{"formula": "SrCuGe", "sg": "P6_3/mmc", "xc": "r2SCAN+rVV10", "density ρ [g/cm^3]": 5.38, "decomposition energy ΔE_d (compound minus competing phases) [meV/atom]": 31, "cohesive energy (E_coh) [eV atom⁻¹]": 3.84, "DOS at E_F [per eV per atom]": 0.75}
{"formula": "cubic BaOsO3", "xc": "DFT-r2SCAN", "minimum ħω_p over polarizations [eV]": 4.08, "flat-surface solar absorptance [%]": 56, "daylight transmission through a film of thickness 20 nm [%]": 86}
{"formula": "SmBiV2O8", "sg": "I-4m2", "xc": "DFT-r2SCAN", "clamped-ion dielectric permittivity ε(∞)": 4.63, "lowest optic-mode frequency ω_opt,min [cm^-1]": 80, "top of the phonon spectrum at Γ with the LO–TO correction applied [cm^-1]": 945, "width of the negative-permittivity region between 770 and 1250 cm⁻¹ [cm^-1]": 112}
{"formula": "LiBaSrAu", "sg": "Pmmn", "xc": "DFT-r2SCAN", "density ρ [g/cm^3]": 5.10, "cohesive energy (E_coh) [eV atom⁻¹]": 2.63, "DOS at E_F [per eV per atom]": 0.625}
{"formula": "BI3", "sg": "P63/m", "xc": "r2SCAN+rVV10", "computed direct band gap [eV]": 3.09}
{"formula": "Na2MgSnTe4", "sg": "Pc", "xc": "r2SCAN+rVV10", "average volume per atom [Å^3/atom]": 32.2}
{"formula": "double perovskite LiSr2ReO6", "sg": "I4/m", "xc": "DFT-r2SCAN", "magnetic moment per atom [μB/atom]": 0.00}
{"formula": "VTcBC", "sg": "Cmcm", "xc": "DFT-r2SCAN", "average volume per atom [Å^3/atom]": 9.5}
{"formula": "Pb4Se3Cl2", "sg": "P-3m1", "xc": "r2SCAN+rVV10", "enthalpy of formation [eV atom⁻¹]": -0.89}
{"formula": "ScAl2O3N", "sg": "R3m", "xc": "DFT-r2SCAN", "enthalpy of formation [eV atom⁻¹]": -2.98}
{"formula": "AgSb2Se3Cl", "sg": "C2/m", "xc": "r2SCAN+rVV10", "enthalpy of formation [eV atom⁻¹]": -0.39}
{"formula": "wurtzite ZnTe", "xc": "DFT-r2SCAN", "clamped-ion dielectric permittivity ε(∞)": 7.65, "wavenumber of the lowest optical phonon at the Γ point [cm^-1]": 43, "top of the phonon spectrum at Γ with the LO–TO correction applied [cm^-1]": 205, "average polar-mode frequency ⟨ω⟩ [cm^-1]": 177, "lab value": "ZnTe (sphalerite, F-43m): electronic permittivity = 7.28"}
{"formula": "RbHClF", "sg": "Cm", "xc": "r2SCAN, of the electrons alone, at long wavelengths", "refr. index": 1.404, "optical anisotropy Δn": 0.068}
{"formula": "Na2PtTe2", "sg": "Cmc2_1", "xc": "DFT-HSE06", "computed direct band gap [eV]": 2.02}
{"formula": "Na2MgPb", "sg": "P6_3/mmc", "xc": "r2SCAN+rVV10", "density ρ [g/cm^3]": 4.11, "cohesive energy (E_coh) [eV atom⁻¹]": 2.03, "DOS at E_F [per eV per atom]": 0.02}
{"formula": "Li2AuAlP2", "sg": "Ibam", "xc": "r2SCAN+rVV10", "remark": "without LO-TO splitting", "highest-frequency Γ mode without LO–TO splitting [cm^-1]": 419}